Computed values

Q: What does r2SCAN give for In-doped 4H-SiC (P6₃mc, 1.3×10²¹ cm⁻³, 2.78% of C sites substituted) (ordered array of neutral impurities on hexagonal (h) sites, 4 nearest-neighbor Si, pure host's r2SCAN lattice, local symmetry 3m, spin-orbit coupling neglected) (remark: not checked against measurements; another form is close in energy, and other methods may prefer it)?
A: The calculated mean energy of the minority-spin In p level in the gap (above the valence band edge) is 1.60 eV, the calculated bottom of the minority-spin In p level in the gap (above the valence band edge) is 1.12 eV, the calculated top of the minority-spin In p level in the gap (above the valence band edge) is 2.31 eV, the filling of the minority-spin In p level in the gap is 73 % and the share on In of the minority-spin In p level in the gap is 32 %.